DFT results

1. clean (0001) surface of cobalt, surface Co atom (bonded to 9 Co, and to N of the adsorbate; 0.3 Å above the adsorbate-free surface's top heavy atom) beside intact adsorbed NEt3, coverage 1.19 per nm²: PBEsol ΔSCF on r2SCAN+rVV10 geometries (remark: its lab check passed, but had no case like this; about the mean of a spin-split line) ΔBE(Co 2p3/2) vs. the substrate peak -0.20 eV